Computed values

At the PBEsol level, SrCaW2O8 (space group I-4) shows an elastic constant C33 of 114.1 GPa, an elastic constant C44 of 29.68 GPa, a Poisson's ratio (Hill average) of 0.312, a longitudinal speed of sound in a polycrystal of 4.336 km/s, a transverse speed of sound in a polycrystal of 2.264 km/s and an elastic Debye temperature of 315.9 K.

At the evGW0@PBEsol level, CaMg3Se4 (space group Cm, no. 8) (at 1 GPa) shows a calculated band gap of 3.18 eV.

According to HSE06, Ta4N3 (space group I4/mmm) (+2.4% uniaxial strain along [001], other dimensions held) has a lowest optical phonon at the zone centre (negative if imaginary) of 49.31 cm⁻¹.

According to HSE06, MgBeZnSe3 (space group P3m1, no. 156) has a formation energy of -1.00 eV per atom.